First-principles data

Within hybrid DFT (HSE06), a (1 1 0)-oriented CaSnSiO₅ surface (space group C2/c) (outermost layer O, subsurface CaSiO, from the bulk band edges) is found to have a VBM depth below vacuum of 8.5 eV.

a (0 1 0)-oriented orthorhombic perovskite BaPuO₃ surface (outermost layer BaO, subsurface O, from the bulk band edges) was studied in hybrid DFT (HSE06), where its VBM depth below vacuum equals 3.4 eV.

a (1 0 3)-oriented BaAu₂Se₂ surface (space group I4₁/amd) (outermost layer a half layer of Au, subsurface Se, from the bulk band edges) was studied in hybrid DFT (HSE06), where its VBM depth below vacuum equals 5.2 eV.

Within hybrid DFT (HSE06), a (0 1 0)-oriented Sr₂Cu₂ZrS₅ surface (space group C2/m) (outermost layer Sr₂Cu₂ZrS₅, subsurface Sr₂Cu₂ZrS₅, from the bulk band edges) is found to have a VBM depth below vacuum of 4.7 eV.